| formula | system | functional | remark | solute segregation energy, referenced to a substitutional site in bulk Mo (negative values favour segregation) [eV] |
|---|---|---|---|---|
| Si at the Σ9 (221)[1-10] symmetric tilt grain boundary in bcc Mo | substituting on the most open Mo site, one solute atom per 0.89 nm² | r2SCAN | this method missed its lab check | 0.07 |